Simulation summary

compound & symmetry & system & method & remark & average DOS within approximately ±0.2 eV of the Fermi level [states/eV per atom] \\
\hline
SrZn2Sb2 & P-3m1 & at 8 GPa & PBEsol & doubtful & 0.044 \\
LaZn2GaAs & P4/nmm & - & PBE & - & 0.300 \\